DFT results

mBEEF predicts that CaCrF6 (calcium chromium fluoride) [R-3m] (cell parameters taken from SrCrF6) has a density of states within about 0.2 eV of the Fermi energy of 0.612 states/eV per atom, a spin polarization near EF of 100 % and a highest spin magnetic moment among all atomic sites of 2.087 Bohr magnetons.

DFT-r2SCAN gives Ti2Rh4Ni2B (titanium rhodium nickel boride) [I4/mmm] (-1% strain applied along the [110] axis) a density of states within about 0.2 eV of the Fermi energy of 0.628 states/eV per atom, a strain-induced change in total energy of 0.841 meV/atom and a uniaxial stress (tension positive) of -2.273 GPa.

DFT-PBEsol predicts that Au4B (gold boride) [R-3m] (under biaxial strain of -2.4% in the (0001) plane, other dimensions fixed) has a density of states within about 0.2 eV of the Fermi energy of 0.338 states/eV per atom, a strain-induced change in total energy of 20.11 meV/atom and a ⟨σ∥⟩ (tension positive) of -8.900 GPa.

mBEEF gives the Y-Co-Al compound YCo2Al2 [I4/mmm] a density of states within about 0.2 eV of the Fermi energy of 0.814 states/eV per atom.

rVV10 gives Hf2SnTe6 [C2/m] (on the lattice of Hf2VTe6) a density of states within about 0.2 eV of the Fermi energy of 0.403 states/eV per atom, a polycrystalline shear modulus in the Voigt-Reuss-Hill approximation of 15.05 GPa, a polycrystalline Young's modulus (Hill) of 39.84 GPa and a Hill-averaged Poisson ratio of 0.324.

mBEEF predicts that Y3C2 [R-3m] (at 0.5 GPa) has a density of states within about 0.2 eV of the Fermi energy of 0.263 states/eV per atom.

DFT-r2SCAN predicts that La4GeSi3 [Pmm2] (+1.5% biaxial strain in the (001) plane) has a density of states within about 0.2 eV of the Fermi energy of 0.865 states/eV per atom, a strain-induced change in total energy of 5.023 meV/atom and a ⟨σ∥⟩ (tension positive) of 2.024 GPa.

MS0 predicts that the Cr-Pt compound CrPt4 [I4/m] (remark: not the ground state) has a density of states within about 0.2 eV of the Fermi energy of 1.248 states/eV per atom, a spin polarization near EF of 5.95 % and a highest spin magnetic moment among all atomic sites of 2.484 Bohr magnetons.

DFT-r2SCAN predicts that PrTiGe [P4/nmm] (+0.8% biaxial strain in the (100) plane) (remark: doubtful) has a density of states within about 0.2 eV of the Fermi energy of 1.096 states/eV per atom and a spin polarization near EF of 22.00 %.

r²SCAN+rVV10 gives TiAl3-type Pd3In [I4/mmm] (under +3.6% shear between [100] and [001]) a density of states within about 0.2 eV of the Fermi energy of 0.382 states/eV per atom, a mean magnitude of the group velocity on the Fermi surface of 6.796 10⁵ m/s, a strain-induced change in total energy of 5.608 meV/atom and a shear stress component of 3.082 GPa.

BLYP gives CdHgZnTe3 (cadmium mercury zinc telluride) [I4mm] (P = 1 GPa) a density of states within about 0.2 eV of the Fermi energy of 0.469 states/eV per atom.

vdW-DF3-opt2 gives zirconium monosulfide (ZrS) [P4/nmm] (under biaxial strain of +3% in the (110) plane) a density of states within about 0.2 eV of the Fermi energy of 0.729 states/eV per atom, a mean magnitude of the group velocity on the Fermi surface of 4.383 10⁵ m/s, a strain-induced change in total energy of 27.44 meV/atom and a ⟨σ∥⟩ (tension positive) of 7.713 GPa.

HSE12s predicts that the Co-Rh-Ni-Ag compound CoRhNiAg [Cmm2] has a density of states within about 0.2 eV of the Fermi energy of 0.430 states/eV per atom, a spin polarization near EF of -36.40 % and a highest spin magnetic moment among all atomic sites of 2.104 Bohr magnetons.

HSE12s predicts that V4HfSiN2 [P-6m2] has a density of states within about 0.2 eV of the Fermi energy of 0.506 states/eV per atom.

DFT-PBEsol predicts that Co2NiSi2 (cobalt nickel silicide) [P3m1] (cell parameters taken from Pd2NiSi2) has a density of states within about 0.2 eV of the Fermi energy of 1.034 states/eV per atom, a spin polarization near EF of -37.00 % and a highest spin magnetic moment among all atomic sites of 1.849 Bohr magnetons.

DFT-PBEsol gives Nd2Ir3RhGe4 (neodymium iridium rhodium germanide) [P-4m2] (P = 5 GPa) a density of states within about 0.2 eV of the Fermi energy of 0.527 states/eV per atom.

DFT-PBEsol predicts that L10 FeNi [P4/mmm] (-2.4% strain applied along the [001] axis) has a density of states within about 0.2 eV of the Fermi energy of 0.639 states/eV per atom, a mean magnitude of the group velocity on the Fermi surface of 4.395 10⁵ m/s, a spin polarization near EF of -40.77 %, a highest spin magnetic moment among all atomic sites of 2.569 Bohr magnetons, a strain-induced change in total energy of 3.758 meV/atom and a uniaxial stress (tension positive) of -5.032 GPa. As measured, unstrained Fe0.5Ni0.5 (alloy, Fm-3m) has an ordered moment of 2.54 μB (single crystal, for Fe, 300 K, disordered, neutron scattering).

SG4 gives the Pt-Cu-Sn compound Pt4Cu3Sn [I4/mmm] a density of states within about 0.2 eV of the Fermi energy of 0.342 states/eV per atom.

DFT (LDA) predicts that Y2Mg3Si2 [C2/m] has a density of states within about 0.2 eV of the Fermi energy of 0.541 states/eV per atom.

DFT-HSE06 predicts that NaZnBiSb (sodium zinc bismuth antimonide) [I4/mmm] has a density of states within about 0.2 eV of the Fermi energy of 0.327 states/eV per atom.

r²SCAN+rVV10 gives ZnGeTe [P3m1] a density of states within about 0.2 eV of the Fermi energy of 0.347 states/eV per atom and a mean magnitude of the group velocity on the Fermi surface of 8.105 10⁵ m/s.

WC predicts that CaYSe2 [R-3m] (+4.5% biaxial strain in the (0001) plane) has a density of states within about 0.2 eV of the Fermi energy of 0.456 states/eV per atom and a mean magnitude of the group velocity on the Fermi surface of 5.328 10⁵ m/s.

SOGGA predicts that Hf2MoSi2 [C2/m] has a density of states within about 0.2 eV of the Fermi energy of 0.511 states/eV per atom.

DFT-PBEsol predicts that the Ir-Cu compound IrCu3 [C2/m] (under biaxial strain of +1% in the (001) plane) has a density of states within about 0.2 eV of the Fermi energy of 0.676 states/eV per atom, a mean magnitude of the group velocity on the Fermi surface of 3.755 10⁵ m/s, a strain-induced change in total energy of 1.483 meV/atom and a ⟨σ∥⟩ (tension positive) of 1.992 GPa.